Calculated properties

Task: estimate the r²SCAN result for TlCuHfSe3 (Cmcm).
Answer: rms displacement along one axis at 0 K (Tl) 0.049 Å, rms displacement along one axis at 0 K (Cu) 0.053 Å, rms displacement along one axis at 0 K (Hf) 0.036 Å and rms displacement along one axis at 0 K (Se) 0.042 Å

Q: What does r²SCAN give for CoMnSnTi (F-43m)?
A: The rms displacement along one axis at 0 K (Ti) is 0.047 Å, the rms displacement along one axis at 0 K (Mn) is 0.048 Å, the rms displacement along one axis at 0 K (Co) is 0.051 Å and the rms displacement along one axis at 0 K (Sn) is 0.039 Å.

Q: What does r²SCAN give for O4PdZn2 (P4_122)?
A: The rms displacement along one axis at 0 K (Zn) is 0.041 Å, the rms displacement along one axis at 0 K (Pd) is 0.029 Å and the rms displacement along one axis at 0 K (O) is 0.052 Å.

Q: What does r2SCAN+U give for Ca2MnO6W (R3)?
A: The rms displacement along one axis at 0 K (Ca) is 0.049 Å, the rms displacement along one axis at 0 K (Mn) is 0.042 Å, the rms displacement along one axis at 0 K (W) is 0.028 Å and the rms displacement along one axis at 0 K (O) is 0.058 Å.

Q: What does r²SCAN give for Heusler AlNi2V?
A: The rms displacement along one axis at 0 K (Ni) is 0.052 Å, the rms displacement along one axis at 0 K (V) is 0.041 Å and the rms displacement along one axis at 0 K (Al) is 0.050 Å.

Task: estimate the r2SCAN+rVV10 result for CaRe3(OH)3S4·3H2O (P-3).
Answer: rms displacement along one axis at 0 K (Ca) 0.051 Å, rms displacement along one axis at 0 K (Re) 0.028 Å, rms displacement along one axis at 0 K (O) 0.072 Å, rms displacement along one axis at 0 K (H) 0.145 Å and rms displacement along one axis at 0 K (S) 0.048 Å

Q: What does r²SCAN give for MgO4Sb2 (P4_2/mbc)?
A: The rms displacement along one axis at 0 K (Mg) is 0.050 Å, the rms displacement along one axis at 0 K (Sb) is 0.037 Å and the rms displacement along one axis at 0 K (O) is 0.060 Å.

Q: What does r2SCAN+rVV10 give for C6H4HgN4S2 (C2/c)?
A: The rms displacement along one axis at 0 K (Hg) is 0.044 Å, the rms displacement along one axis at 0 K (C) is 0.073 Å, the rms displacement along one axis at 0 K (N) is 0.077 Å, the rms displacement along one axis at 0 K (H) is 0.145 Å and the rms displacement along one axis at 0 K (S) is 0.068 Å.

Task: estimate the r²SCAN result for B3KO6Zn (P-1).
Answer: rms displacement along one axis at 0 K (K) 0.061 Å, rms displacement along one axis at 0 K (Zn) 0.044 Å, rms displacement along one axis at 0 K (B) 0.055 Å and rms displacement along one axis at 0 K (O) 0.061 Å

Task: estimate the r²SCAN result for AlBCaO4 (Ccc2).
Answer: rms displacement along one axis at 0 K (Ca) 0.048 Å, rms displacement along one axis at 0 K (Al) 0.045 Å, rms displacement along one axis at 0 K (B) 0.055 Å and rms displacement along one axis at 0 K (O) 0.060 Å

Q: What does r²SCAN give for BaFe2P2 (I4/mmm)?
A: The rms displacement along one axis at 0 K (Ba) is 0.040 Å, the rms displacement along one axis at 0 K (Fe) is 0.042 Å and the rms displacement along one axis at 0 K (P) is 0.049 Å.

Q: What does r2SCAN+U give for CrO3V (R3c)?
A: The rms displacement along one axis at 0 K (Cr) is 0.035 Å, the rms displacement along one axis at 0 K (V) is 0.037 Å and the rms displacement along one axis at 0 K (O) is 0.051 Å.

Task: estimate the r2SCAN+rVV10 result for Ba2OTe (Cmcm).
Answer: rms displacement along one axis at 0 K (Ba) 0.042 Å, rms displacement along one axis at 0 K (O) 0.066 Å and rms displacement along one axis at 0 K (Te) 0.044 Å

Task: estimate the r2SCAN+rVV10 result for Cs6InAs3 (P21/m).
Answer: rms displacement along one axis at 0 K (Cs) 0.052 Å, rms displacement along one axis at 0 K (In) 0.043 Å and rms displacement along one axis at 0 K (As) 0.054 Å

Q: What does r2SCAN+U give for SrMnP2O7 (P21/c)?
A: The rms displacement along one axis at 0 K (Sr) is 0.041 Å, the rms displacement along one axis at 0 K (Mn) is 0.046 Å, the rms displacement along one axis at 0 K (P) is 0.041 Å and the rms displacement along one axis at 0 K (O) is 0.060 Å.

Q: What does r2SCAN+U give for MnO8P2Sn (P2_1/m)?
A: The rms displacement along one axis at 0 K (Mn) is 0.045 Å, the rms displacement along one axis at 0 K (Sn) is 0.032 Å, the rms displacement along one axis at 0 K (P) is 0.041 Å and the rms displacement along one axis at 0 K (O) is 0.058 Å.

Q: What does r2SCAN+rVV10 give for Cs2Se (Pnma)?
A: The rms displacement along one axis at 0 K (Cs) is 0.054 Å and the rms displacement along one axis at 0 K (Se) is 0.056 Å.

Task: estimate the r2SCAN+rVV10 result for Cs3S3Sb (P2_13).
Answer: rms displacement along one axis at 0 K (Cs) 0.053 Å, rms displacement along one axis at 0 K (Sb) 0.050 Å and rms displacement along one axis at 0 K (S) 0.066 Å

Q: What does r2SCAN+U give for Mg2NiO3 (C2/m)?
A: The rms displacement along one axis at 0 K (Mg) is 0.047 Å, the rms displacement along one axis at 0 K (Ni) is 0.037 Å and the rms displacement along one axis at 0 K (O) is 0.051 Å.

Task: estimate the r2SCAN+U result for Ag2FeInO4 (P-3m1).
Answer: rms displacement along one axis at 0 K (Ag) 0.044 Å, rms displacement along one axis at 0 K (Fe) 0.042 Å, rms displacement along one axis at 0 K (In) 0.033 Å and rms displacement along one axis at 0 K (O) 0.054 Å

Q: What does r²SCAN give for GeSc3Se2 (Immm)?
A: The rms displacement along one axis at 0 K (Sc) is 0.047 Å, the rms displacement along one axis at 0 K (Ge) is 0.039 Å and the rms displacement along one axis at 0 K (Se) is 0.040 Å.

Task: estimate the r²SCAN result for Ga2S5Sr2 (Pbca).
Answer: rms displacement along one axis at 0 K (Sr) 0.046 Å, rms displacement along one axis at 0 K (Ga) 0.044 Å and rms displacement along one axis at 0 K (S) 0.053 Å

Q: What does r²SCAN give for AlNbO4 (C2/m)?
A: The rms displacement along one axis at 0 K (Al) is 0.044 Å, the rms displacement along one axis at 0 K (Nb) is 0.031 Å and the rms displacement along one axis at 0 K (O) is 0.054 Å.

Task: estimate the r2SCAN+rVV10 result for CdMgTe2 (Pmc2_1).
Answer: rms displacement along one axis at 0 K (Mg) 0.064 Å, rms displacement along one axis at 0 K (Cd) 0.049 Å and rms displacement along one axis at 0 K (Te) 0.044 Å